According to PBEsol on HSE06 geometries, Sc on Hf's site next to interstitial H in monoclinic HfO2 [P21/c] (charge -1, spin 1/2, about C1 symmetry, nucleus: Hf with 7 O at 2.09 to 2.24 Å and 1 H at 2.35 Å, with the most spin) (remark: hardly checked against measurements for such a metal; this charge is never the stable one; the orbital term is left out, and may be large; the isotropic part lacks core polarization) has an A_iso(¹⁷⁷Hf) of -9.39 MHz and a dipolar ¹⁷⁷Hf hyperfine coupling constant T (A∥ = a_iso + 2T) of 5.10 MHz.